Computed values

(110) tetragonal intermetallic Fe3Co3Ni surface in I4mm, slab thickness = 5.2 Å | r2SCAN meta-GGA | surface energy γ: 2.5 J m-2
monoclinic platinum nickel silicide Pt5Ni3Si8 in Pm, Co-on-Ni substitution (Co_Ni) (site 1 of 3), site fraction 1/6 | OFR2 | average DOS within approximately ±0.4 eV of the Fermi level: 0.263 states/eV per atom
trigonal cadmium zinc sulfide CdZn2S3 in P31m | DFT (PBEsol) | volume per atom: 21 Å³ per atom
triclinic SiAsS in P-1, two-dimensional (2D) nanosheet, 4 layers thick | rev-vdW-DF2 | electron band mass: 0.31 m_e